DFT results

amorphous InGaZnO4 (cooled at 3 K/ps), Zn atom (bonded to 4 O; 3.88 Å from the defect) at an O vacancy holding one H (charge -1; as H on metal; the missing O was bonded to 1 Ga and 3 Zn; nearest metals Zn at 2.0 Å, Ga at 2.0 Å, In at 2.1 Å, Zn at 2.8 Å and Ga at 2.9 Å) / r²SCAN (remark: such values missed their lab check; a learned potential made the glass; metals trap two of the electrons, and in HSE06 such forms are almost never as stable as charge +1) / C_Q(⁶⁷Zn) -18.1 MHz / asymmetry parameter of the nuclear quadrupole interaction 0.45
amorphous SiO2 with 4.1 OH per nm², tetrakis(dimethylamido)hafnium adsorbed on a full inhibitor layer of butylphosphonic acid (bound by BuPO3H2 + OH* → PC4H10O3* + H2O; 3.4 per nm²), 1.45 nm² cell / HSE06-D3(BJ)//r²SCAN+rVV10 (remark: not checked against measurements; one patch of a glass that a learned potential made; the slab has a lower form) / molecular adsorption energy (negative if bound) -0.83 eV